DFT results

compound  case  method  remark  result
α-cristobalite SiO2(101) with a single-silanol density of 4.9 nm⁻²  reaction O-Si(OEt)3* + O → O-Si(OEt)2(OCHMe)* + OH (hydrogen abstraction by a radical; following O-H* + Si(OEt)4 → O-Si(OEt)3* + EtOH; the grafted Si is bonded to one O of the surface), 1.63 nm² surface cell  RPBE//r2SCAN+rVV10  not checked against measurements  reaction energy (from the separated reactants to the separated products) -0.41 eV; reaction energy (from the separated reactants to the adsorbed products, before desorption) -0.56 eV; desorption energy of the gaseous product 0.15 eV
amorphous In-Ga-O with In:Ga = 1:1  In atom (neighbours O at 2.01, 2.12, 2.13, 2.23 and 2.27 Å; nearest metal Ga at 3.37 Å; 2.29 Å from the defect) at an O vacancy (charge +2; the missing O was bonded to 3 In and 1 Ga; nearest metals In at 2.1 Å, Ga at 2.2 Å, In at 2.3 Å, In at 2.6 Å and Ga at 3.4 Å)  r²SCAN  such values missed their lab check, which had only other elements; a learned potential made the glass; the sign means little, as η is near 1  quadrupole coupling C_Q of ¹¹⁵In -278 MHz; field-gradient asymmetry η 0.95